Calculated properties

PBEsol gives MnLaSbO₆ (No. 149) ((0001) in-plane biaxial strain of +1%) a magnetic moment per atom of 0.33 Bohr magnetons per atom.